r2SCAN+rVV10 gives the etch step (*O)3SiCl + HF(g) → (*O)3SiF + HCl(g) (HF replacing Cl) on hydroxylated α-cristobalite SiO<sub>2</sub>(101) (4.9 OH/nm², single silanols) (1.63 nm² cell) (remark: this method missed its lab check on barriers; a higher saddle may lie on the way) an activation barrier (from the adsorbed state) of 1.81 eV, a transition-state energy (relative to the separated reactants) of 1.09 eV and a reverse barrier (from the adsorbed products) of 1.96 eV.
HSE06 on r2SCAN geometries predicts that a Zn atom (bonded to 5 O; 3.61 Å from the defect) at an O vacancy (charge 0; the missing O was bonded to 3 In and 1 Zn; nearest metals In at 1.5 Å, In at 2.0 Å, In at 2.4 Å, Zn at 2.5 Å and Zn at 3.1 Å) in glassy InGaZnO<sub>4</sub> (remark: such values missed their lab check; a learned potential made the glass; the sign means little, as η is near 1) has a quadrupole coupling C_Q of ⁶⁷Zn of 24.8 MHz.